HSE06 run on tetralithium pyrophosphate (space group #2) finished: net magnetization = 0.00 μ_B/atom
r²SCAN run on CoCu3 (space group #166) (remark: the magnetic order is undecided) finished: net magnetization = 0.00 μ_B/atom
r²SCAN run on Nd5Ni2Bi (space group #140) (remark: 4f moments left out) finished: net magnetization = 0.05 μ_B/atom
HSE06 run on Zn3Mn9O16 (space group P-4m2) (remark: the magnetic order is undecided) finished: net magnetization = 0.18 μ_B/atom
r2SCAN+rVV10 run on NbOBr2Cl (space group #5) finished: net magnetization = 0.00 μ_B/atom
r2SCAN+rVV10 run on copper selenophosphate (space group #121) finished: net magnetization = 0.00 μ_B/atom
r²SCAN run on Ba2BiInS5 (space group #36) finished: net magnetization = 0.00 μ_B/atom
r2SCAN+rVV10 run on rocksalt cadmium(II) telluride (space group #225) finished: net magnetization = 0.00 μ_B/atom
r²SCAN run on Ba6VO8 (space group #225) (remark: the magnetic order is undecided) finished: net magnetization = 0.00 μ_B/atom
r²SCAN run on HfZn2Al (space group #123) finished: net magnetization = 0.00 μ_B/atom
r²SCAN run on titanium monoarsenide (space group #194) finished: net magnetization = 0.00 μ_B/atom
r2SCAN+U run on Co8ScO4(PO4)3F4 (space group #1) finished: net magnetization = 0.00 μ_B/atom
r2SCAN+rVV10 run on Zr2Se (space group #194) finished: net magnetization = 0.00 μ_B/atom
r²SCAN run on RaNb2O6 (space group #14) finished: net magnetization = 0.00 μ_B/atom
r2SCAN+rVV10 run on Pb27Ti2IrO33 (space group #1) (remark: the magnetic order is undecided) finished: net magnetization = 0.02 μ_B/atom
r²SCAN run on Ba3Nb4O12 (space group #123) finished: net magnetization = 0.00 μ_B/atom
r²SCAN run on Sc5Si4 (space group #62) (remark: the magnetic order is undecided) finished: net magnetization = 0.15 μ_B/atom
r2SCAN+rVV10 run on Mg2Cu3Zn (space group #164) finished: net magnetization = 0.00 μ_B/atom
r²SCAN run on MnFe6Ga6 (space group #71) finished: net magnetization = 1.31 μ_B/atom
r²SCAN run on Mn5Co2 (space group #166) finished: net magnetization = 0.00 μ_B/atom
PBEsol run on ordered AlSb0.25As0.75 (space group #215) finished: net magnetization = 0.00 μ_B/atom
r²SCAN run on CaGd2Te4 (space group #10) finished: net magnetization = 0.00 μ_B/atom
r2SCAN+D4 run on dialuminum triselenide (space group #166) finished: net magnetization = 0.00 μ_B/atom
HSE06 run on La2CdO4 (space group #12) finished: net magnetization = 0.00 μ_B/atom